First-principles data

crystal, space group, system, theory, remark, result
zinc-blende GaAs, -, "complex of boron replacing gallium and the gallium vacancy, charge -3, atom: As with 1 B at 2.13 Å and 2 Ga at 2.45 to 2.46 Å, 2.1 Å from the defect", HSE06 ΔSCF on r²SCAN geometries, such values missed their lab check; one k-point can split like atoms by about 0.3 eV, core-level As 3d binding-energy shift (relative to the perfect crystal) -1.23 eV
zinc-blende AlAs, F-43m, "vacancy of As, charge +1, atom: As with 4 Al at 2.45 to 2.49 Å, 4.0 Å from the defect", HSE06 ΔSCF on r²SCAN geometries, such values missed their lab check, core-level As 3d binding-energy shift (relative to the perfect crystal) 0.33 eV
CuAu-I ordered InGaAs2, P-4m2, "carbon replacing arsenic, In and Ga in alternate (001) planes (the real alloy is mostly random), charge -1, atom: As with 2 Ga at 2.50 to 2.57 Å and 2 In at 2.62 Å, 4.0 Å from the defect", r²SCAN ΔSCF, such values missed their lab check; one k-point can split like atoms by about 0.3 eV, core-level As 3d binding-energy shift (relative to the perfect crystal) -0.29 eV; initial-state part of the As 3d shift (relative to the perfect crystal) -0.27 eV; final-state (screening) part of the As 3d shift (relative to the perfect crystal) -0.02 eV
In-terminated InAs(001) capped with Al2O3, -, As atom (bonded to 4 In at 2.67 to 2.91 Å; 1.7 Å into the InAs from the interface) in a stack, PBEsol ΔSCF on HSE06 geometries, atoms' shifts narrowly missed their lab check; one small model of the interface, core-level As 3d binding-energy shift (relative to the mean line inside the InAs) 0.03 eV; initial-state part of the As 3d shift (relative to the mean line inside the InAs) 0.10 eV; final-state (screening) part of the As 3d shift (relative to the mean line inside the InAs) -0.07 eV
diamond cubic Si, Fd-3m, "As on Si's site next to interstitial C, charge +1, atom: As with 4 Si at 2.39 to 2.42 Å, part of the defect", r²SCAN ΔSCF, such values missed their lab check; one k-point can split like atoms by about 0.3 eV, core-level As 3d binding-energy shift (relative to As on Si's site at charge +1) -0.27 eV; initial-state part of the As 3d shift (relative to As on Si's site at charge +1) -0.26 eV; final-state (screening) part of the As 3d shift (relative to As on Si's site at charge +1) -0.01 eV
α-quartz SiO2, P3_221, "complex of arsenic replacing silicon and interstitial oxygen, charge +1, atom: As with 4 O at 1.67 to 1.73 Å, part of the defect", r²SCAN ΔSCF, such values missed their lab check, core-level As 3d binding-energy shift (relative to As on Si's site at charge +1) -0.12 eV; initial-state part of the As 3d shift (relative to As on Si's site at charge +1) -0.07 eV; final-state (screening) part of the As 3d shift (relative to As on Si's site at charge +1) -0.05 eV
Al2O3 film on a cation-terminated (001) In0.5Ga0.5As substrate, -, As atom (bonded to 2 Ga at 2.52 to 2.58 Å and 2 In at 2.59 to 2.63 Å; 2.0 Å into the In0.5Ga0.5As from the interface) in a stack, PBEsol ΔSCF on HSE06 geometries, atoms' shifts narrowly missed their lab check; one small model of the interface; the alloy is an ordered stand-in, core-level As 3d binding-energy shift (relative to the mean line inside the In0.5Ga0.5As) 0.11 eV; initial-state part of the As 3d shift (relative to the mean line inside the In0.5Ga0.5As) 0.07 eV; final-state (screening) part of the As 3d shift (relative to the mean line inside the In0.5Ga0.5As) 0.04 eV
wurtzite GaN, P63mc, "As on N's site next to interstitial Ga, charge +1, atom: As with 5 Ga at 2.30 to 2.43 Å, part of the defect", HSE06 ΔSCF on r²SCAN geometries, such values missed their lab check, core-level As 3d binding-energy shift (relative to As on Ga's site at charge +2) -4.22 eV
β-Ga2O3, C2/m, "As on O's site, charge +1, on the O site with 3 Ga at 1.84 to 1.94 Å, atom: As with 1 O at 1.94 Å and 3 Ga at 2.28 to 2.29 Å, part of the defect", r²SCAN ΔSCF, such values missed their lab check, core-level As 3d binding-energy shift (relative to As on Ga's site at charge +2) -3.75 eV; initial-state part of the As 3d shift (relative to As on Ga's site at charge +2) -3.64 eV; final-state (screening) part of the As 3d shift (relative to As on Ga's site at charge +2) -0.11 eV